crystal & symmetry & case & method & remark & result \\
\hline
Cu$_2$Al$_3$ intermetallic & #164 & - & M06-SX & - & density of states within about 0.4 eV of the Fermi energy 0.182 states/eV per atom \\
dimanganese boride & #140 & - & OFR2 & - & density of states within about 0.4 eV of the Fermi energy 0.968 states/eV per atom \\
Nb2VSi2 & P4/mbm & neutral C interstitial, 30-atom cell & HSE06 & - & density of states within about 0.4 eV of the Fermi energy 0.474 states/eV per atom \\
YSc$_2$Pd$_4$Zn intermetallic & #166 & - & GAM & - & density of states within about 0.4 eV of the Fermi energy 0.730 states/eV per atom \\
SrPdAg$_4$ intermetallic & #216 & La$_\text{Sr}$, 1 of 4 replaced & HSE06 & doubtful: the average over energy may be far from the value at the Fermi level itself, and can even change the other way & density of states within about 0.4 eV of the Fermi energy 0.283 states/eV per atom \\
magnesium hafnium indium carbide (MgHf$_4$InC$_2$) & #187 & - & PBEsol & - & density of states within about 0.4 eV of the Fermi energy 0.471 states/eV per atom \\
anti-CdI2-type tantalum hemicarbide & - & Cl$_\text{C}$, dopant: Cl, 16.7% & HSE06 & - & density of states within about 0.4 eV of the Fermi energy 0.328 states/eV per atom \\
PtCu$_6$Zn intermetallic & #123 & - & BEEF-vdW & - & density of states within about 0.4 eV of the Fermi energy 0.286 states/eV per atom \\
6R-TaS2 & R3m & I substituting for S (site 1 of 4), 25% I & rVV10 & - & density of states within about 0.4 eV of the Fermi energy 0.588 states/eV per atom \\
B2 iron monoaluminide & - & Mn$_\text{Al}$, 1 of 16 replaced & PBEsol & - & density of states within about 0.4 eV of the Fermi energy 1.175 states/eV per atom; spin polarisation of the electronic states near the Fermi level -44.82 %; net spin magnetisation per cell 12.12 Bohr magnetons; highest spin magnetic moment among all atomic sites 1.907 Bohr magnetons \\
Ag$_6$Al intermetallic & #12 & Pt$_\text{Ag}$ (next to 11 Ag and 1 Al), 1 of 24 replaced & r²SCAN & - & density of states within about 0.4 eV of the Fermi energy 0.272 states/eV per atom \\
strontium aluminum silicide (Sr$_2$Al$_7$Si) & #115 & - & r²SCAN & - & density of states within about 0.4 eV of the Fermi energy 0.268 states/eV per atom \\
MgPd5Zn2 & I4/mmm & neutral Zn-on-Mg antisite, 32-atom cell & r²SCAN & - & density of states within about 0.4 eV of the Fermi energy 0.245 states/eV per atom \\
Mo$_3$VS$_7$Te & #6 & Br$_\text{S}$ (site 7 of 7), 1 of 14 replaced & rVV10 & - & density of states within about 0.4 eV of the Fermi energy 0.280 states/eV per atom \\
Cu8Sn3 & C2/m & - & HSE06 & - & density of states within about 0.4 eV of the Fermi energy 0.244 states/eV per atom \\
scandium rhodium phosphide (Sc$_2$Rh$_5$P$_2$) & #123 & neutral Sc$_\text{P}$, supercell of 36 atoms & HSE06 & - & density of states within about 0.4 eV of the Fermi energy 0.381 states/eV per atom \\